Computed values

Within DFT (r2SCAN), Mg4GaB4N (P-3m1) is found to have a shear modulus of elasticity of 63 GPa and a Young's modulus (Y) of 156 GPa.

Na6AlAs3 (P63/m) was studied in DFT (r2SCAN), where its ΔEf equals -0.57 eV atom⁻¹.

Within DFT (r2SCAN), Zr2O3 (P-4m2) is found to have a magnetic moment of 0.00 μB per atom.

NaHgAsS4 (I-4) was studied in r²SCAN+rVV10, where its V/N equals 23.4 Å³/atom.

ClO3F (R3m) was studied in r²SCAN+rVV10, where its D_calc equals 2.17 g/cm^3, its decomposition energy ΔEd (compound minus competing phases) equals 103 meV/atom and its cohesive energy equals 2.28 eV atom⁻¹. As measured, ClO3F (tetragonal) has a density of 2.19 g/cm³ (powder, low-temperature solid).

Within DFT (r2SCAN), Mn5Si3-type Ti5Si3 is found to have a root mean square Fermi velocity of 2.88 10⁵ m/s, a plasma frequency for light polarized along a of 2.26 eV, a plasma energy along the b direction of 2.26 eV and a c-axis plasma energy ħω_p of 3.12 eV.

Within r²SCAN+U, LiNiSbO4 (Pmc2_1) is found to have a D_calc of 5.61 g/cm^3.

Within strained cells' stresses (r²SCAN), La3AlTe6 (Cmc2_1) (temperature: 900, bands: hse06, carriers: holes, doping: 19) is found to have a P-wave modulus M as provided to AMSET of 61 GPa.

ordered ScSe0.25S0.75 (Cmmm) was studied in phonons alone in r²SCAN, at 300 K, where its electronic mean free path ℓ at T = 300 K from r²SCAN, with any spin–orbit coupling correction included equals 3.8 nm and its phonon-limited electrical resistivity at 300 K equals 43.00 micro-ohm cm.

Within r²SCAN+rVV10, ZnCoS2 (R3m) is found to have a site magnetic moment (max.) of 2.27 Bohr magnetons and a saturation magnetisation μ_0M_s of 0.00 T.

Ba3La2Ge2Se4 (R-3m) was studied in r²SCAN+rVV10, where its V/N equals 31.0 Å³/atom.

The (101) surface of FeNi (I41/amd) was studied in DFT (r2SCAN), where its γ_surf equals 2.47 J/m².